* monoclinic HfO2 in P21/c, No. 14, defect pair of Sn at the Hf position and an O interstitial (Sn_{Hf}–O_{i}), charge +1, spin 1/2, about C1 symmetry, nucleus: Hf with 8 O at 2.09 to 2.27 Å, 2.16 Å from the atom with the most spin: r2SCAN on HSE06 geometries (remark: the isotropic part lacks core polarization) isotropic hyperfine coupling constant of ¹⁷⁷Hf -15.4 MHz, axial part (A∥ − A_iso)/2 of the ¹⁷⁷Hf hyperfine tensor -0.47 MHz